First-principles data

crystal, space group, case, method, calculated minimum direct band gap [eV]
Cs2Pt3S2Se2, Fmm2, -1.5% uniaxial strain along [100], HSE06@PBE, 2.515
Zr₃TiO₈, Pmmm, -, GGA-PBEsol, 1.806